Calculated properties

We ran GGA-PBEsol on tetragonal CuGa₂PS₂ in I4̄m2, no. 119 and found that its elastic Debye temperature is 384.3 K. We ran HSE06+D3 on trigonal TiPt₂S₃Se₃ in P3m1, no. 156 (biaxial ε_∥ = -1.6%, (0001) plane) and found that its strain normal to the (0001) plane is 1.990 %. When tetragonal ordered Si₀.₁Ge₀.₉ in I4̄m2, no. 119 is calculated with GGA-PBEsol (remark: doubtful: the gap is so narrow that the bands may be inverted), the hole mass (harmonic mean over directions) is 0.040 m_e. When monoclinic C₆H₄Br₂O₂Se in Pc, no. 7 is calculated with r²SCAN+D3(BJ), the computed smallest direct gap is 3.226 eV.